Simulation summary

GGA-PBEsol run on Fe2P2O7 (space group P2_1/c, No. 14), (010) face, 14.7 Å thick film finished: CBM depth below vacuum = 4.38 eV
HISS run on orthorhombic-I ZrO2 (space group Pbca, No. 61), (010) face, 10.0 Å thick film finished: CBM depth below vacuum = 2.90 eV; vs lab value: ZrO2 (phase not stated): electron affinity = 2.5 eV
r2SCAN+rVV10 run on InCsBr3 (space group Fm-3m, No. 225), (110) face, 16.1 Å thick film finished: CBM depth below vacuum = 4.29 eV
rVV10 run on AlOCl (space group Pca21), sheet, 1 layer finished: CBM depth below vacuum = 4.06 eV